Simulation summary

P–Ni pair (neutral atoms, isolated), lowest-energy spin-unrestricted solution found by scalar-relativistic MP2 (remark: less sure, as one determinant describes the pair poorly; unlike r2SCAN's) => excess of α over β electrons at an interatomic distance of 1.5 Å 3
M-phase (P21/c) Hf0.5Zr0.5O2 (-111) film with 5 layers of metal ions and vacuum on both sides, alternating Hf and Zr planes, 1 HCl adsorbed per 44 Å² cell on each surface by r2SCAN+rVV10 (remark: not checked against measurements; sensitive to the arrangement of H) => unsigned vacuum potential jump ΔV_vac between opposite faces 0.02 eV, ionization potential change ΔI compared with the bare slab (bulk valence band top to vacuum level, both faces averaged) 0.16 eV
an adlayer of atomic Al on Co(0001), 0.85 nm² cell by rev-vdW-DF2 (remark: not checked against measurements) => average formation energy per adsorbed species at 1.2 per square nanometre, referred to solid aluminum -0.34 eV, average formation energy per adsorbed species at 9.4 per square nanometre, referred to solid aluminum -0.75 eV, average formation energy per adsorbed species at 11.8 per square nanometre, referred to solid aluminum -0.74 eV, average formation energy per adsorbed species at 14.1 per square nanometre, referred to solid aluminum -0.73 eV, average formation energy per adsorbed species at 15.3 per square nanometre, referred to solid aluminum -0.69 eV, average formation energy per adsorbed species at 18.8 per square nanometre, referred to solid aluminum -0.33 eV
MoOCl4 adsorbed on Si-terminated Mo3Si(110) by detailed balance with unit sticking on rev-vdW-DF2 (remark: this method missed its lab check on binding energies) => base-10 logarithm of the desorption rate constant in s⁻¹ at 200 °C -18.2, base-10 logarithm of the desorption rate constant in s⁻¹ at 300 °C -11.9, base-10 logarithm of the desorption rate constant in s⁻¹ at 400 °C -7.5
4H-carborundum, (N_i–H_i) defect complex, 4H polytype, charge +1, spin 1/2, about Cs symmetry, nucleus: Si with 1 N at 1.77 Å and 3 C at 1.82 to 1.88 Å, 1.77 Å from the atom with the most spin by DD-PBE0 on HSE06 geometries (remark: the isotropic part lacks core polarization) => Fermi-contact hyperfine coupling a for silicon-29 12.0 MHz, anisotropic ²⁹Si hyperfine constant b (A∥ = a + 2b) -0.21 MHz
atomic Cl adsorbed on fluorinated β-Ga2O3(010), with 2.9 terminal F and 8.7 bridging F per nm², adsorbate loading of 0.73 per nm² by RPBE-D3//r2SCAN+rVV10 (remark: not checked against measurements; the surface is metastable, as it has a lower form) => E_slab+ads − E_slab − E_ads,free -0.69 eV, adsorption energy with respect to 1/2 Cl2(g) 0.61 eV
beta-Si3N4 (0001) with 6.0 OH and 6.0 NH groups per nm², MoO2Cl2 adsorbed on a full inhibitor layer of (dimethylamino)trimethylsilane (bound by SiMe3(NMe2) + H* → SiC3H9* + C2H7N; 2.0 per nm²), less one molecule per cell,, 1.50 nm² periodic slab model by transition-state theory on HSE06-D3(BJ)//r2SCAN+rVV10 (remark: not checked against measurements; the slab has a lower form; with estimated vibrations) => Arrhenius activation energy of molecular desorption at 400 °C 0.87 eV, log10[k_des,mol (s⁻¹)] at 250 °C 8.6, log10[k_des,mol (s⁻¹)] at 400 °C 10.5, log10[k_des,mol (s⁻¹)] at 550 °C 11.7
vacancy-compensated Ba-doped Pca2₁ HfO2, Ba on 3.12% of cation sites and vacancies on 1.56% of O sites, coherently strained (001) film, +3% biaxial, disorder represented by one Hf31BaO63 quasirandom cell, single ferroelectric domain, 1-axis long, 3-axis parallel to the fluorite-referenced polarization by DFT-LDA (remark: not checked against measurements) => e33 piezoelectric coefficient -2.44 C/m², e31 piezoelectric coefficient -3.45 C/m², e32 piezoelectric coefficient -2.26 C/m², e15 piezoelectric coefficient -0.72 C/m², e24 piezoelectric coefficient 0.30 C/m²
gas-phase dissociative electron attachment e⁻ + AlMe2Br → AlMeBr + CH3⁻ by CCSD(T)//ωB97X-D3(BJ) (remark: not checked against measurements) => reaction threshold energy from thermochemistry at 0 K 3.47 eV
A15 triniobium aluminide, at the r2SCAN equilibrium geometry by LAK (remark: the lattice has imaginary phonons at 295 K in one or more functionals) => G/A (ballistic) across (001) 0.956 ×10¹⁵ S/m², G/A (ballistic) across (110) 1.02 ×10¹⁵ S/m², G/A (ballistic) across (111) 1.05 ×10¹⁵ S/m²
gold, F hopping between interstitial positions, path: the lowest for long-range travel by DFT (PBEsol) (remark: this method missed its lab check) => lowest principal value of the elastic dipole difference, saddle point minus orientation-averaged ground state (positive = expansive) -2.2 eV, middle eigenvalue of ΔP = P_saddle − ⟨P_ground state⟩, with ⟨ ⟩ the average over orientations (positive for lattice expansion) 0.2 eV, highest principal value of the activation elastic dipole tensor (saddle point minus orientation-averaged ground state, positive for expansion) 0.2 eV
tetragonal zirconium(IV) silicate (I41/amd), point defect V_Zr, charge +1, spin 1/2, about C1 symmetry, nucleus: Zr with 8 O at 2.00 to 2.38 Å, 2.38 Å from the atom with the most spin by PBEsol on HSE06 geometries (remark: the state is in doubt) => Voronoi atomic spin population ρ -0.009 electrons
Hg–Pb pair (neutral atoms, isolated), vs. Ecm, classical scattering on the repulsive part of V(r), lowest state found by scalar-relativistic ωB97M-V (remark: not checked against measurements) => momentum-transfer cross section at 100 eV 6.32 Å², momentum-transfer cross section at 300 eV 4.22 Å², momentum-transfer cross section at 1000 eV 2.48 Å², momentum-transfer cross section at 3000 eV 1.43 Å²
uncovered (110) face of tungsten, C atom (in C6H5S; bonded to H and 2 C, and to W of the surface; C-C 1.44 Å, C-surface W 2.53 Å; one of 2 alike) of reacted PhSH (split into C6H5S (on W) and H (on W)), coverage = 0.88/nm2 by r2SCAN ΔSCF on r2SCAN+rVV10 geometries (remark: its lab check passed, but had no case like this; other products may be lower) => C 1s core-level binding energy relative to EF (calibrated against one experimental peak) 284.79 eV
tetragonal (P42/nmc) ZrO2 with Al on 12.5% of the cation sites and compensating vacancies on 3.12% of the O sites, with the dopants filling adjacent cation planes in turn, normal to the polar phase's a axis, σ = 0, Zr28Al4O62 supercell by r2SCAN+rVV10 => mean Bader charge on Al atoms 2.59 e, mean Bader charge on Zr atoms 2.69 e, mean Bader charge on O atoms -1.38 e
polar orthorhombic (Pca21) ZrO2 with Y on 6.25% of the cation sites, Ce on 3.12% of the cation sites and compensating vacancies on 1.56% of the O sites, stress-free, one quasi-random Zr29Y2CeO63 cell, single domain, axis 1 the long one and 3 along the polarization as counted from fluorite by DFT-LDA (remark: not checked against measurements) => piezoelectric charge coefficient (d33) -3.4 pm/V, piezoelectric charge coefficient (d31) 1.5 pm/V, piezoelectric charge coefficient (d32) -3.6 pm/V, piezoelectric charge coefficient (d15) -0.1 pm/V, piezoelectric charge coefficient (d24) 10.7 pm/V, clamped-film piezoelectric coefficient d33,f along c -4.15 pm/V
the gas-phase dissociation Ru(dmbd)(CO)3⁺ → Ru(dmbd)(CO)2⁺ + CO, dmbd: 2,3-dimethylbutadiene by ωB97M-V//ωB97X-D3(BJ) (remark: not checked against measurements; far from the other functionals) => E_diss at 0 K 1.05 eV
aluminium nitride (P63mc), periodically ordered alloy containing 1 Fe_Al per 8 Al lattice sites, WZ structure, P3m1 Al7FeN8 cell, charge state q = 0, (10-10)[-12-10] shear loading, other σij = 0 by DFT (r2SCAN) => interatomic distance of the most elongated Al-N neighbor pair at 0% applied shear strain 1.889 Å, interatomic distance of the most elongated Al-N neighbor pair at 1.4% applied shear strain 1.892 Å, interatomic distance of the most elongated Al-N neighbor pair at 3.5% applied shear strain 1.897 Å, interatomic distance of the most elongated Al-N neighbor pair at 7% applied shear strain 1.905 Å, interatomic distance of the most elongated Al-N neighbor pair at 10.5% applied shear strain 1.913 Å, interatomic distance of the most elongated Al-N neighbor pair at 14% applied shear strain 1.922 Å
an intermediate of the gas-phase silylation Ir(Me-amd)(CO)2 + SiH4 → Ir(SiH3)(CO)2 + HMe-amd, singlet, whose only reacting bonds are the old Ir-N and the new Ir-Si; HMe-amd: N,N'-dimethylacetamidine, Me-amd: N,N'-dimethylacetamidinate by ωB97M-V//ωB97X-D3(BJ) (remark: not checked against measurements) => ΔH(298 K) relative to separated reactants -59.4 kJ/mol
elemental silicon, (H_i–C_i) defect complex, charge 0, spin 1/2, about C1 symmetry, nucleus: H with 1 C at 1.10 Å, part of the defect, 2.33 Å from the atom with the most spin by DD-PBE0 on HSE06 geometries => ¹H isotropic hyperfine coupling constant -0.93 MHz, ¹H anisotropic hyperfine constant b (A∥ = a + 2b) 1.19 MHz, Voronoi atomic spin population ρ 0.003 electrons
AlN (wurtzite), Dy content 4.17% of cation sites, zero external stress, random alloy modelled by one Al46Dy2N48 SQS by hybrid DFT (HSE06) (remark: this method missed its lab check; 4f levels left out) => theoretical bandgap (counting any defect levels) 5.36 eV
reaction POF(g) + e⁻ → PO(g) + F⁻(g) by B2GP-PLYP-D3(BJ)//ωB97X-D3(BJ) (remark: not checked against measurements) => reaction threshold energy from thermochemistry at 0 K 2.16 eV
gas-phase dissociative ionization e⁻ + CH2(SiMe3)2 → (CH3)2SiCH2Si(CH3)3 + CH3⁺ + 2 e⁻, parent molecule: bis(trimethylsilyl)methane by CCSD(T)//ωB97X-D3(BJ) (remark: not checked against measurements) => reaction threshold energy from thermochemistry at 0 K 13.73 eV
bulk CaF2 (Fm-3m), etch reaction CaF2(s) + HBr(g) → CaFBr(g) + HF(g) by rev-vdW-DF2//r2SCAN+rVV10 (remark: only r2SCAN+rVV10 has a lab check's verdict) => overall reaction energy per atom removed 3.87 eV